zinc-blende GaAs (F-43m), Cr on Ga's site, charge -1, spin 2, about Cs symmetry, nucleus: Ga with 4 As at 2.41 to 2.46 Å, 4.07 Å from the atom with the most spin, mean of 2 alike by r2SCAN on HSE06 geometries -> Voronoi atomic spin population ρ 0.018 electrons
HfO2 (Pca21), magnesium-on-hafnium substitution complexed with a lanthanum-on-hafnium substitution, charge 0, spin 1/2, about C1 symmetry, nucleus: Hf with 7 O at 2.02 to 2.25 Å, 4.59 Å from the atom with the most spin by HSE06 (remark: the electron may be partly the host's own) -> Voronoi atomic spin population ρ 0.002 electrons, p-orbital spin population in the atom's PAW sphere 0.001 electrons, d-projected spin magnetization within the atom's PAW sphere 0.001 electrons
β-Si3N4 (P63/m), Si on N's site next to Si on N's site, charge -1, spin 1/2, on the N site with 3 Si at a mean 1.73 Å and the N site with 3 Si at a mean 1.73 Å, about C1 symmetry, nucleus: Si with 4 N at 1.70 to 1.77 Å, 2.99 Å from the atom with the most spin by r2SCAN on HSE06 geometries (remark: this charge is never the stable one) -> Voronoi atomic spin population ρ 0.019 electrons
diamond cubic Si (Fd-3m), lithium interstitial complexed with substitutional zinc, charge 0, spin 1/2, about C1 symmetry, nucleus: Si with 4 Si at 2.35 to 2.36 Å, 3.81 Å from the atom with the most spin by HSE06 (remark: probably depends on the cell's size) -> Voronoi atomic spin population ρ 0.022 electrons, s contribution to the site's PAW-sphere spin magnetisation 0.001 electrons, p-orbital spin population in the atom's PAW sphere 0.010 electrons, d-projected spin magnetization within the atom's PAW sphere 0.001 electrons
α-quartz SiO2 (P3221), mercury-on-silicon substitution, charge +1, spin 3/2, about C1 symmetry, nucleus: Si with 4 O at 1.60 to 1.67 Å, 1.67 Å from the atom with the most spin by r2SCAN on HSE06 geometries (remark: a lower, rearranged state exists; the ground state is unsure) -> Voronoi atomic spin population ρ -0.004 electrons
zinc-blende GaP (F-43m), hydrogen interstitial complexed with a gallium vacancy, charge -1, spin 1/2, about Cs symmetry, nucleus: P with 3 Ga at 2.32 to 2.34 Å, 3.67 Å from the atom with the most spin, mean of 2 alike by HSE06 -> Voronoi atomic spin population ρ 0.048 electrons, s contribution to the site's PAW-sphere spin magnetisation 0.005 electrons, p-orbital spin population in the atom's PAW sphere 0.025 electrons
HfZrO4 (Pc), tungsten-on-hafnium substitution complexed with an aluminum-on-zirconium substitution, polar orthorhombic phase, Hf and Zr in alternate (001) planes, charge +2, spin 1/2, about C1 symmetry, nucleus: W with 7 O at 1.83 to 2.20 Å, part of the defect, 3.27 Å from the atom with the most spin by PBEsol on HSE06 geometries -> Voronoi atomic spin population ρ -0.001 electrons
bixbyite Y2O3, silicon-on-yttrium substitution, charge 0, spin 1/2, on the Y site with 6 O at a mean 2.28 Å, about C1 symmetry, nucleus: Si with 4 O at 1.66 to 1.69 Å, part of the defect, 3.77 Å from the atom with the most spin by PBEsol on HSE06 geometries (remark: this charge is never the stable one) -> Voronoi atomic spin population ρ 0.006 electrons